Computed values

compound  space group  theory  mean bond length at the Lu site for 13-fold coordination [Å]
Lu-Sc-Ni-Ga compound LuScNi2Ga4  Amm2, #38  r2SCAN  2.993